Calculated properties

Compound & Space group & System & Method & Result \\
\hline
Rh & Fm$\bar{3}$m, #225 & Mo impurity on the (111) surface, unreconstructed, with the B step (close-packed, with a triangular microfacet), on the vicinal (332) surface with terraces 12.3 Å wide, one Mo per 8.0 Å of step, with Mo attached to the step as an adatom & DFT-PBEsol & vertical distance above the unrelaxed step edge -0.23 Å; signed horizontal distance from the ideal, unrelaxed step edge (downhill positive) 2.14 Å; shortest Mo-Rh interatomic distance 2.44 Å \\
Ru & P6$_{3}$/mmc, #194 & atomic bromine adsorbed on the (0001) surface, unreconstructed, with the A step (close-packed, with a square microfacet), on the vicinal (01-19) surface with terraces 10.5 Å wide on average, between A and B steps in turn, one Br per 8.1 Å of step, with Br at the step, in an fcc hollow, bonded to 1 Ru of the step's edge and 2 Ru of the terrace & DFT-PBEsol & vertical distance above the unrelaxed step edge 1.95 Å; signed horizontal distance from the ideal, unrelaxed step edge (downhill positive) -1.43 Å; shortest Br-Ru interatomic distance 2.55 Å \\